Calculated properties

[ωB97M-V//ωB97X-D3(BJ)] gaseous InMe(nBu), name: butyl(methyl)indium: In 5p share of the extra electron's orbital in the relaxed anion = 38 %, In 5s share of the extra electron's orbital in the relaxed anion = 29 %, C 2p share of the extra electron's orbital in the relaxed anion = 20 %, H 1s share of the extra electron's orbital in the relaxed anion = 4 %, C 2s share of the extra electron's orbital in the relaxed anion = 4 %, share of the extra electron's orbital in the relaxed anion that lies outside the free atoms' occupied shells = 5 %
[transition-state theory on r²SCAN+rVV10] a-TiO2 with a surface OH coverage of 4.1 per nm², 3-hexyne adsorbed, 1.46 nm² cell, gas at 10 Pa (remark: not checked against measurements; one patch of a glass that a learned potential made): log10 of the equilibrium fractional coverage by the intact molecule, ignoring reactions (250 °C) = -4.6